[HSE06] O interstitial near the amorphous Al₂O₃/bixbyite In₂O₃(001) interface, at a depth of 1.9 Å in amorphous Al₂O₃ from interface 2, bonded to 2 Al + 1 In for q = +2 and to 4 Al for q = -2 (remark: one site in one model; the defect moves or rebonds away from this site; its depth differs with its charge): net spin moment, q = -1 = 1 μ_B, closest-neighbor bond length of the O atom, to Al, charge state -1 = 1.8 Å, intrinsic atomic orbital charge, O atom, q = -1 = -0.88 e, maximum on-site spin moment from Hirshfeld partitioning, on O, charge state -1 = 0.79 μ_B
[r²SCAN molecular dynamics] monoclinic HfO₂(1̄11) after fluorination to a coverage of 18.3 F/nm², one impact of a neutral 15 eV Ar atom, incident along the normal, aimed at a point 0.1 Å from the highest Hf atom, on a line that passes 0.54 Å from F 1.8 Å above the top and 0.10 Å from Hf at the top, slab at 0 K, depths below the host's highest atom, negative above it (remark: the total energy wasn't well conserved; one trajectory, not a mean): potential energy change ΔV at 1.3 fs along the trajectory = 0.00 eV, potential energy change ΔV at 8.9 fs along the trajectory = 0.13 eV, potential energy change ΔV at 16.7 fs along the trajectory = 1.70 eV, potential energy change ΔV at 23.8 fs along the trajectory = 5.48 eV, potential energy change ΔV at 28 fs along the trajectory = 5.87 eV, potential energy change ΔV at 44.1 fs along the trajectory = 6.38 eV
[ωB97M-V//ωB97X-D3(BJ)] gaseous MoOF, name: fluorooxomolybdenum: Mo 5s character of the added electron's orbital in the geometry-optimised anion = 65 %, Mo 4d character of the added electron's orbital in the geometry-optimised anion = 27 %, O 2p character of the added electron's orbital in the geometry-optimised anion = 4 %, r_rms of the extra electron's orbital in the relaxed anion = 2.1 Å
[transition-state theory on r²SCAN-D4//PBE0-D3(BJ)] the gas-phase reaction SnH3(NEt2) → SnH4 + EtN=CHMe (remark: not checked against measurements): log10 of the high-pressure-limit rate constant in s⁻¹ at 200 °C = -12.3, log10 of the high-pressure-limit rate constant in s⁻¹ at 300 °C = -7.8, log10 of the high-pressure-limit rate constant in s⁻¹ at 400 °C = -4.7
[RPBE + dilute-defect thermodynamics with r²SCAN vibrations] Ir (space group Fm-3m), interstitial Ir, Ir-Ir dumbbell on Ir's site, oriented about ⟨100⟩ (remark: not checked against measurements): log10 of the equilibrium defect concentration per lattice site at 400 °C = -51.1
[PBEsol on r²SCAN geometries] BAs (space group #216), anti-phase boundary on the (110) plane, with in-plane displacement from the ideal configuration, n-type, carrier density 10×10²⁰ cm⁻³ (remark: not checked against measurements): fault energy per unit area = 211 mJ/m²
[r²SCAN] AlN (space group P63mc), ordered alloy with B on 1 of 4 Al sites, wurtzite structure, neutral Al3BN4 cell of symmetry P3m1, B fills whole (0001) planes, in tension along [0001], other stresses relaxed: true stress σ at a tensile strain of 15% = 51.6 GPa, true stress σ at a tensile strain of 17.5% = 50.7 GPa, true stress σ at a tensile strain of 20% = 45.6 GPa
[optB88-vdW//rev-vdW-DF2] Ni(PF₃) on Al/Ni-terminated NiAl(110) (remark: the same calculation in rev-vdW-DF2 missed its lab check): formation energy taking Ni(s), HF(g), PH₃(g) and H₂(g) as the reference states = -2.04 eV